DFT results

At the LAK on r2SCAN geometries level, Ga-doped SiGe (F-43m, 2.2×10²⁰ cm⁻³, 0.926% of Ge sites substituted) (long-range-ordered alloy, regularly spaced neutral dopants, constrained to the pristine r2SCAN cell, no SO coupling) (remark: not checked against measurements) shows a number of valence-band holes per acceptor of 1.

According to LAK on r2SCAN geometries, heavily gallium-doped Si₃Ge (P-4m2) with 4.17% silicon-site substitution (1.5×10²¹ cm⁻³) (ordered alloy, periodic array of neutral dopants, site beside 2 Si and 2 Ge, at the undoped r2SCAN lattice, site symmetry mm2, no spin-orbit coupling) (remark: not checked against measurements; another form is close in energy, and other methods may prefer it) has a number of valence-band holes per acceptor of 1.

At the LAK on r2SCAN+rVV10 geometries level, As-substituted 2H-WSe₂ (P63/mmc, 2.08% of Se replaced, N_As = 6.7×10²⁰ cm⁻³) (layered crystal in bulk form, neutral dopant superlattice, r2SCAN+rVV10 cell parameters of the undoped host, SOC excluded) (remark: not checked against measurements) shows a number of valence-band holes per acceptor of 1.

According to r2SCAN meta-GGA, InAs (F-43m) with Mg on 3.12% of the In sites (5.6×10²⁰ cm⁻³) (periodic array of neutral dopants, at the undoped r2SCAN+rVV10 lattice, no spin-orbit coupling) (remark: not checked against measurements) has a number of valence-band holes per acceptor of 1.

According to r2SCAN on r2SCAN+rVV10 geometries, 2H-WSe2 (P63/mmc) with Nb on 3.12% of the W sites (5.0×10²⁰ cm⁻³) (bulk layered crystal, periodic array of neutral dopants, at the undoped r2SCAN+rVV10 lattice, no spin-orbit coupling) (remark: not checked against measurements) has a number of valence-band holes per acceptor of 1.

According to TASK on r2SCAN geometries, InAs (F-43m) with Cd on 3.7% of the In sites (6.6×10²⁰ cm⁻³) (periodic array of neutral dopants, at the undoped r2SCAN+rVV10 lattice, no spin-orbit coupling) (remark: not checked against measurements) has a number of valence-band holes per acceptor of 1.

At the LAK on r2SCAN geometries level, Si:In (Fd-3m, 3.12 at.% substitutional, N_In = 1.5×10²¹ cm⁻³) (non-SOC calculation, ordered array of neutral impurities, host at its undoped r2SCAN lattice constants) (remark: not checked against measurements) shows a number of valence-band holes per acceptor of 1.

At the r2SCAN on r2SCAN+rVV10 geometries level, 2H-MoSe2 (P63/mmc) with P on 1.56% of the Se sites (5.0×10²⁰ cm⁻³) (bulk layered crystal, periodic array of neutral dopants, at the undoped r2SCAN+rVV10 lattice, no spin-orbit coupling) (remark: not checked against measurements) shows a number of valence-band holes per acceptor of 1.